Calculated properties

r2SCAN ΔSCF on r2SCAN+rVV10 geometries run on adsorbate-free Ir(111), surface Ir atom (bonded to H and 9 Ir; level with the adsorbate-free surface's top heavy atom; one of 4 alike) beside reacted SiH3(NEt2) (split into C4H10NSi (on Ir) and 3 × H (on Ir)), θ = 0.98 nm⁻² (remark: its lab check passed, but had no case like this; other products may be lower) finished: core-level Ir 4f7/2 binding energy (from the Fermi level, calibrated to one measured line) = 60.36 eV, core-level Ir 4f7/2 binding-energy shift (relative to the substrate's own line) = -0.45 eV, initial-state part of the Ir 4f7/2 shift (relative to the substrate's own line) = -0.46 eV, final-state (screening) part of the Ir 4f7/2 shift (relative to the substrate's own line) = 0.01 eV
HSE06 ΔSCF on r2SCAN geometries run on bixbyite diindium trioxide, substitutional Ga on the In site neighboring substitutional N on the O site, charge -1, on the In site with 6 O at 2.18 Å, atom: In with 1 N at 2.16 Å and 5 O at 2.16 to 2.29 Å, 2.2 Å from the defect (remark: such values missed their lab check, which had only other elements) finished: core-level In 3d binding-energy shift (relative to the same site in the perfect crystal) = -0.72 eV, core-level In 3d binding-energy shift (relative to the mean over In's sites in the perfect crystal) = -0.71 eV
ωB97M-V/SMD//B3LYP-D4 run on aqueous-phase Si–O bond scission in the SiO2 cluster model SiF3-OSi(OH)3 by HF in the presence of acetic acid, 3 extra explicit H2O, [preassociated etchant] = 1 M, associative mechanism (remark: this method missed its lab check) finished: electronic energy of the reactant complex relative to the separated reactants = -49.5 kJ/mol, electronic energy of the first transition state relative to the separated reactants (Si-F forms and H transfer) = -43.7 kJ/mol, electronic energy of the first intermediate relative to the separated reactants (adduct) = -82.9 kJ/mol, electronic energy of the second transition state relative to the separated reactants (Si-O forms) = -63.0 kJ/mol, electronic energy of the second intermediate relative to the separated reactants (adduct) = -89.4 kJ/mol, electronic energy of the third transition state relative to the separated reactants (H transfer) = -72.9 kJ/mol
r2SCAN meta-GGA run on aluminum on the iridium sublattice at the asymmetric Σ75 boundary between (3 -4 0) and (2 -11 10) grains of CsCl-type IrAl misoriented by 52.2°, areal antisite concentration of 5.95 nm⁻², lowest-energy geometry obtained (remark: not checked against measurements; a lower structure may exist) finished: segregation energy from a substitutional site in bulk IrAl (negative if bound) (mean per antisite atom) = -1.93 eV
r2SCAN meta-GGA run on In-Ga-Zn oxide (amorphous, 2:1:3 metal atomic ratio), Zn atom (neighbours O at 1.89, 1.94 and 1.96 Å; nearest metal In at 2.97 Å; 1.82 Å from the defect) at an O vacancy (charge +1; the missing O was bonded to 2 In and 2 Zn; nearest metals In at 1.8 Å, Zn at 1.8 Å, Zn at 2.4 Å, In at 2.4 Å and Zn at 3.7 Å) (remark: a learned potential made the glass; it may ionize in a larger cell; this form is never the stable one in HSE06) finished: net s spin on the atom (in its PAW sphere) = 0.016 electrons, net p spin on the atom (in its PAW sphere) = 0.031 electrons, net d spin on the atom (in its PAW sphere) = 0.017 electrons
PBE0-D3(BJ)//ωB97X-D3(BJ) run on gaseous WCp⁺, quintet, cation of: (cyclopentadienyl)tungsten (remark: a ground state's spin is unsure; the ion may have a lower form) finished: electronic energy of the triplet relative to the quintet = 0.09 eV
r2SCAN+rVV10 run on BuOH adsorbed on 4H-SiC(0001), with one OH on each top Si atom, undissociated, 1.02 molecules/nm² (remark: an idealized termination) finished: deformation energy of the surface = 0.28 eV, deformation energy of the adsorbate = 0.05 eV, interaction energy of the deformed adsorbate and surface = -1.00 eV, nonlocal dispersion term of the adsorption energy = -0.31 eV
r2SCAN ΔSCF on r2SCAN+rVV10 geometries run on am-InGaZnO4 with a surface OH concentration of 6.9 per nm², C atom (in C11H24N3Zr; bonded to 3 H and N; one of 6 alike) of reacted ZrCp(NMe2)3 (turned into C11H24N3Zr (with H from the slab, on Ga and O)), θ = 0.86 nm⁻² (remark: not checked against measurements; one small patch, and a learned potential made the glass; the surface is metastable, as it has a lower form; other products may be lower) finished: core-level C 1s binding-energy shift (relative to C bonded to 3 H and N in gaseous ZrCp(NMe2)3) = 0.38 eV, initial-state part of the C 1s shift (relative to C bonded to 3 H and N in gaseous ZrCp(NMe2)3) = 1.19 eV, final-state (screening) part of the C 1s shift (relative to C bonded to 3 H and N in gaseous ZrCp(NMe2)3) = -0.81 eV
r2SCAN+rVV10 run on HfO2(001) (monoclinic, hydroxylated, 7.6 bridging OH/nm²), band of the symmetric Si-C stretch of CH3 bonded to Si (one mode per cell) at the reacting site after the step O-H* + SiMe3(NMe2) → O-SiMe3* + HNMe2, in-plane cell area of 1.1 nm² (remark: the product may have lower forms) finished: mean length of the stretching bonds = 1.868 Å, Cartesian force constant between the bond's two atoms (along the bond) = 14.7 eV/Å²
ωB97M-V/SMD//B3LYP-D4 run on TS2 of the aqueous Si(OH)3-N(CH3)2 + F⁻ reaction (Si–N cleavage, cluster model of SiCN), 3 further explicit waters, etchant at 1 mol/L, associative path; at this point: Si-N breaks finished: Si-N Wiberg bond order (bond to the leaving group) = 0.21, intrinsic atomic orbital charge on the central Si = 1.88 e, intrinsic atomic orbital charge on the leaving N = -0.49 e
LAK on r2SCAN geometries run on In-Ga-Zn oxide (amorphous, 4:2:3 metal atomic ratio), In atom (bonded to 5 O at 2.03 to 2.22 Å), pristine, quenched model 6 (remark: such values missed their lab check, which had only other elements; a learned potential made the glass) finished: quadrupole coupling C_Q of ¹¹⁵In = 194 MHz
r2SCAN meta-GGA run on amorphous In-Zn oxide (In:Zn = 1:3), Zn atom (bonded to 4 O; 3.85 Å from the defect) at interstitial H (charge -1; as a hydroxyl; nearest metals Zn at 2.3 Å, Zn at 2.3 Å, Zn at 2.4 Å, Zn at 2.5 Å and Zn at 2.7 Å) (remark: such values missed their lab check; a learned potential made the glass; it may ionize in a larger cell; metals trap two of the electrons, and in HSE06 such forms are almost never as stable as charge +1; includes a lasting rearrangement of the glass) finished: quadrupole coupling C_Q of ⁶⁷Zn = 18.2 MHz, field-gradient asymmetry η = 0.51
r2SCAN meta-GGA run on InP (F-43m) with Si on 3.7% of the In sites (7.3×10²⁰ cm⁻³), periodic array of neutral dopants, at the undoped r2SCAN+rVV10 lattice, no spin-orbit coupling (remark: the same calculation in HSE06 missed its lab check; the band is ill-defined at some k-points; the sampled k-points may miss some valleys) finished: optical effective mass of the electrons = 0.260 m_e, unscreened plasma energy = 1.96 eV
harmonic transition-state theory on r2SCAN+rVV10//rev-vdW-DF2 run on CoH(PF3)* → Co(PF3)* + H* on Al/Co-terminated CoAl(110) (remark: the same calculation in rev-vdW-DF2 missed its lab check on barriers; the energy of spin polarization is rev-vdW-DF2's; the program warned about an electronic state; may be too high, as its change with spin is borrowed; the slab's lower magnetic state isn't used) finished: log10 of the backward rate constant in s⁻¹ (300 °C, per site at unit coverages) = 10.5
DD-PBE0 on HSE06 geometries run on ordered Hf0.5Zr0.5O2 (Pc), substitutional F on the O site neighboring an interstitial H atom, polar orthorhombic phase, Hf and Zr in alternate (001) planes, charge -1, spin 1/2, on the O site with 1 Hf and 2 Zr at a mean 2.11 Å, about C1 symmetry, nucleus: Zr with 1 H at 2.04 Å, 6 O at 2.06 to 2.55 Å and 1 F at 2.50 Å, 3.51 Å from the atom with the most spin (remark: hardly checked against measurements for such a metal; this charge is never the stable one; the orbital term is left out, and may be large; the isotropic part lacks core polarization) finished: axial ⁹¹Zr hyperfine coupling b (A∥ = a + 2b) = -7.58 MHz
r2SCAN+rVV10//rev-vdW-DF2 run on *RhCl(PF3)2 + *AlCl3 → *Rh(PF3)2 + *AlCl4 on the mixed Al/Rh-terminated RhAl(110) surface (remark: this method puts whole depositions too far uphill) finished: reaction energy (each species adsorbed separately) = -0.48 eV